Calculated properties

In experiments on undoped KTaO3 (Pm-3m), the band gap is 3.4 eV. HSE06 gives Ta-site As in perovskite potassium tantalum oxide (1 of 8 replaced) a calculated largest energy gap near the Fermi level of 3.167 eV and a calculated HOMO-LUMO gap of 3.167 eV. r2SCAN+rVV10 predicts that a neutral Se monovacancy (next to 1 Cd and 3 Mg) in Mg2Cd4S3Se3 (space group P3m1, no. 156) (calculated in a cell of 48 atoms) has a calculated largest energy gap near the Fermi level of 1.400 eV and a calculated HOMO-LUMO gap of 1.400 eV. DD-r2SCANH predicts that a neutral Br-on-I antisite in KIBr6 (space group C2/m) (40-atom cell) (remark: doubtful: the step to a band edge, which was taken from another method's bands, may not hold here) has a calculated largest energy gap near the Fermi level of 3.035 eV and a calculated HOMO-LUMO gap of 3.035 eV. HSE06 predicts that a two-dimensional (2D) nanosheet of W2Mo3S2Se8 has a calculated largest energy gap near the Fermi level of 2.008 eV and a calculated HOMO-LUMO gap of 2.008 eV. r2SCAN+D4 gives Sb substituting for Te (site 3 of 7) in Cd3Zn4Te7 (space group P1) (1 in 14) a calculated largest energy gap near the Fermi level of 1.179 eV and a calculated HOMO-LUMO gap of 0.000 eV. HISS gives Si-site Sb in zinc metasilicate (space group Ibam, no. 72) (1 of 12 replaced) a calculated largest energy gap near the Fermi level of 2.760 eV, a calculated HOMO-LUMO gap of 2.569 eV, a net μ_spin per cell of 1 μ_B and a maximum local spin moment of 0.200 μ_B. HSE06 predicts that Zn substituting for Cu in Cu2In2S3Te (space group C2) (1 in 8) has a calculated largest energy gap near the Fermi level of 0.960 eV and a calculated HOMO-LUMO gap of 0.000 eV. HSE06 predicts that I-site Cl in caesium calcium iodide (space group R-3c, no. 167) (1 of 18 replaced) (remark: doubtful: the cells may differ in a second way, such as a distortion that only some of them made, so their differences needn't come from the stated change) has a calculated largest energy gap near the Fermi level of 4.929 eV and a calculated HOMO-LUMO gap of 4.929 eV. HSE06 gives Si-site Ga in BaAg2SiSTe3 (space group Cm, no. 8) (1 of 4 replaced) a calculated largest energy gap near the Fermi level of 1.286 eV and a calculated HOMO-LUMO gap of 0.000 eV. HISS predicts that Pb-site Ge (site 4 of 4) in Pb4SnS3Se2 (space group Imm2, no. 44) (1 of 12 replaced) (remark: doubtful: the cells may differ in a second way, such as a distortion that only some of them made, so their differences needn't come from the stated change) has a calculated largest energy gap near the Fermi level of 0.791 eV and a calculated HOMO-LUMO gap of 0.791 eV. PBEsol predicts that O-site N (next to 2 La and 3 Y) in LaY4LuO9 (space group Cm, no. 8) (1 of 27 replaced) has a calculated largest energy gap near the Fermi level of 2.868 eV and a calculated HOMO-LUMO gap of 0.262 eV. TASK predicts that Sc2In2GaN5 (space group R3m, no. 160) has a calculated largest energy gap near the Fermi level of 1.883 eV and a calculated HOMO-LUMO gap of 1.883 eV. PBEsol gives SnGe5Te6 (space group Cm, no. 8) a calculated largest energy gap near the Fermi level of 0.335 eV and a calculated HOMO-LUMO gap of 0.335 eV. Experiment gives undoped CuGe2P3 (phase not stated) a band gap of 0.9 eV (298 K). HSE06 predicts that a neutral P monovacancy (site 3 of 3) in CuGe2P3 (space group Cc, no. 9) (calculated in a cell of 36 atoms) has a calculated largest energy gap near the Fermi level of 0.324 eV and a calculated HOMO-LUMO gap of 0.000 eV. r2SCAN+D3(BJ) predicts that S-site As (site 1 of 3) in HfSnS3Se (space group P-1, no. 2) (1 of 12 replaced) has a calculated largest energy gap near the Fermi level of 0.586 eV and a calculated HOMO-LUMO gap of 0.000 eV. LDA+U predicts that Ag substituting for In in In2Si2O7 (space group C2/m) (1 in 6) has a calculated largest energy gap near the Fermi level of 1.911 eV and a calculated HOMO-LUMO gap of 0.203 eV.